Crystal	Symmetry	Method	Remark	Ferromagnetic stabilization energy relative to the lowest competing magnetic order [meV per magnetic atom]
CoFeMnTi	F-43m, no. 216	r2SCAN meta-GGA	-	43
As2Mn3	P42/nmc, no. 137	r2SCAN+rVV10	-	-385
AuCrSSe	R3m, no. 160	r2SCAN meta-GGA	-	-4
Li4Ti11B6O12	P321	r2SCAN meta-GGA	the magnetic order is undecided	1